Simulation summary

When the band of the umbrella of GeH3 bonded to Ge (one mode per cell) at the reacting site after the step GeH4(g) → GeH3* + H* (at the two atoms of one dimer (bare Si and bare Ge)) on (001) face of silicon (2×1 structure, rest of the surface covered with H) (slab model with a cell area of 2.4 nm²) is calculated with DFT-PBEsol (remark: not checked against measurements; the product may have lower forms), the infrared intensity (per cell, field normal to the surface) is 93 km/mol.
When the reaction N-AlMe2* + NH3 + NH3 → N-AlMe(NH2)* + CH4 + NH3 (co-reactant's ligand exchange; following N-H* + AlMe3 → N-AlMe2* + CH4; the grafted Al is bonded to one N and two NH2 of the surface) on β-Si3N4(0001) with 6.0 NH2 and 6.0 NH per nm² (1.50 nm² cell) is calculated with r2SCAN+rVV10, the zero-point correction to the activation barrier (from the adsorbed state) is -0.11 eV, the zero-point correction to the transition-state energy (relative to the separated reactants) is 0.05 eV and the zero-point correction to the co-adsorption energy of both molecules before reaction is 0.16 eV.
We ran transition-state theory on ωB97M-V//r2SCAN+rVV10 on p-toluidine adsorbed on non-crystalline HfO₂ with 6.7 surface OH groups per square nanometer (1.19 nm² periodic slab model) (remark: not checked against measurements; one patch of a glass that a learned potential made) and found that its Arrhenius activation energy of molecular desorption (250 °C) is 1.54 eV, its log10 of the rate constant of molecular desorption in s⁻¹ (150 °C) is 0.5, its log10 of the rate constant of molecular desorption in s⁻¹ (250 °C) is 4.0, its log10 of the rate constant of molecular desorption in s⁻¹ (350 °C) is 6.3 and its log10 of the rate constant of molecular desorption in s⁻¹ (450 °C) is 8.0.
We ran DD-RSH-CAM on P on Nb's site in B-Nb2O5 in C2/c and found that its distance from the P atom to its nearest neighbour, O (charge +4) is 1.51 Å, its displacement of the P atom from the lattice site (charge +4) is 0.88 Å, its distance from the P atom to its nearest neighbour, O (charge +2) is 1.50 Å, its displacement of the P atom from the lattice site (charge +2) is 0.61 Å, its distance from the P atom to its nearest neighbour, O (charge 0) is 1.49 Å and its displacement of the P atom from the lattice site (charge 0) is 0.54 Å.
We ran DFT-HSE06 on diffusion of interstitial silicon in w-AlN (path: the lowest for long-range travel within one plane, charge 0) (remark: a rival form or path lies close; not checked against measurements) and found that its lowest principal value of the saddle's elastic dipole less the ground state's orientation average (positive if it expands the crystal) is -13.1 eV, its middle principal value of the saddle's elastic dipole less the ground state's orientation average (positive if it expands the crystal) is 1.3 eV and its highest principal value of the saddle's elastic dipole less the ground state's orientation average (positive if it expands the crystal) is 4.0 eV.
We ran HISS on an extra F atom at the dangling bond of a C atom bound to three Si atoms near the interface in model 3 of SiO₂ on the (0001) and (000-1) faces of 4H-SiC (4H-SiC(0001̄) C-face/SiO₂, interface no. 2, 0.9 Å on the semiconductor side) (remark: one site in one model; the site was built around H, so may be tight; a lower structure may be missing; not checked against measurements) and found that its binding energy (positive if bound) relative to a free F atom (charge 0 before and after) is 3.82 eV, its binding energy (positive if bound) relative to a free F atom (Fermi level at the VBM of 4H-SiC) is 3.82 eV and its binding energy (positive if bound) relative to a free F atom (Fermi level at mid-gap of 4H-SiC) is 3.82 eV.
We ran rev-vdW-DF2 on Cu_5/α-Al₂O₃(0001) (fluorinated surface, 15.3 bridging F nm⁻²) (minimum-energy configuration found, non-reacted with the surface) (remark: the same calculation in r2SCAN+rVV10 missed its lab check) and found that its binding energy per atom against isolated adatoms (positive if bound) is 1.65 eV, its energy to detach one atom as an isolated adatom is 2.12 eV, its energy per atom relative to the bulk metal is 1.84 eV, its binding energy per atom against free atoms (positive if bound) is 1.76 eV and its energy to split into adsorbed clusters of 3 and 2 atoms is 2.43 eV.
We ran r2SCAN ΔSCF on HSE06 geometries on an N atom (bonded to 3 Si at 1.70 to 1.79 Å; 3.3 Å from the defect's centre; 3.7 Å into the amorphous Si3N4 from the interface) at an N vacancy (charge 0; spin moment 1 μB; 5.8 Å into the amorphous Si3N4 from the interface) in a stack of SiO₂/Si₃N₄ stack (remark: atoms' shifts narrowly missed their lab check; one small model of the interface; the mean of any spin-split line; atoms move off their sites) and found that its core-level N 1s binding-energy shift (relative to the same atom without the defect) is -0.26 eV.
We ran HSE06 on r2SCAN geometries on a Zn atom (bonded to 5 O; 3.49 Å from the defect) at an O vacancy holding one H (charge +1; as H on metal; the missing O was bonded to 1 In, 1 Ga and 2 Zn; nearest metals Zn at 1.9 Å, In at 2.0 Å, Ga at 2.9 Å, Zn at 3.5 Å and Zn at 3.6 Å) in amorphous indium gallium zinc oxide with an atomic ratio of In:Ga:Zn = 5:1:6 (remark: such values missed their lab check; a learned potential made the glass; includes a lasting rearrangement of the glass) and found that its quadrupole coupling C_Q of ⁶⁷Zn is 14.1 MHz.
We ran r2SCAN-D4/SMD//B3LYP-D4 with 12 explicit outer waters on the aqueous equilibrium [VO2(OH)2]⁻ + C2H5NO2 ⇌ [VO2(C2H4NO2)(OH)]⁻ + H2O (ligand, in any protonation state: glycinate) (remark: not checked against measurements, and ωB97M-V/SMD's mean absolute error on binding constants is 1.8 log units) and found that its log10 of the equilibrium constant at 25 °C is -3.7.
When a PhEt overlayer on Mo(110) (1.12 nm² cell, PhEt: ethylbenzene) is calculated with RPBE//rev-vdW-DF2 (remark: not checked against measurements), the mean adsorption energy per adsorbate (negative if bound) (0.9 per nm²) is -0.81 eV, the mean adsorption energy per adsorbate (negative if bound) (1.8 per nm²) is -0.63 eV and the mean adsorption energy per adsorbate (negative if bound) (2.7 per nm²) is 0.15 eV.
When SiH₃ adsorbate on the clean (0001) surface of ruthenium (coverage 0.99 per nm², reacted: split into SiH (on Ru) and 2 × H (on Ru), 2 Si-H bonds opened) is calculated with RPBE (remark: the same calculation in r2SCAN+rVV10 missed its lab check; other products may be lower), the reactive adsorption energy from the gas (negative if exothermic) is -3.75 eV.
When the reaction SiH₂Br(g) + e⁻ → SiHBr⁺(g) + H⁻(g) + e⁻ is calculated with CCSD(T)//ωB97X-D3(BJ) (remark: not checked against measurements), the thermochemical threshold energy at 0 K is 10.79 eV.
We ran DFT-r2SCAN on Ni migration by the vacancy mechanism in Mo2N in I41/amd (on Mo's site, paired with a vacancy of Mo, rich limits set by the pure elements or spontaneous vacancies, ignoring other compounds) (remark: this method missed its lab check; the host's order may not be its lowest; the perfect host can distort, which makes this less sure; may not be converged with the cell's size; a lower path may be missing; diffusion in real samples may be far faster) and found that its activation energy of diffusion with equilibrium vacancies (Mo-rich) is 2.83 eV and its activation energy of diffusion with equilibrium vacancies (N-rich) is 2.81 eV.
When wurtzite AlN with 16.7% Y on the cation sublattice ((0001) film, εxx = εyy = -1%, single SQS cell (Al₄₀Y₈N₄₈)) is calculated with DFT-r2SCAN (remark: not checked against measurements), the longitudinal sound speed along c at open circuit is 9.41 km/s.
We ran transition-state theory with Eckart tunneling on PW6B95-D3(BJ)//ωB97X-D3(BJ) on MoOCl₃ + NH₃ → Mo(NH₂)(OH)Cl₃ (addition, gas phase) (remark: not checked against measurements; may be far slower at low pressure; the pair may be trapped as a complex) and found that its log10 of the rate constant in cm³ molecule⁻¹ s⁻¹ (100 °C, high-pressure limit) is -28.0, its log10 of the rate constant in cm³ molecule⁻¹ s⁻¹ (200 °C, high-pressure limit) is -25.3, its log10 of the rate constant in cm³ molecule⁻¹ s⁻¹ (300 °C, high-pressure limit) is -23.3 and its log10 of the rate constant in cm³ molecule⁻¹ s⁻¹ (400 °C, high-pressure limit) is -21.9.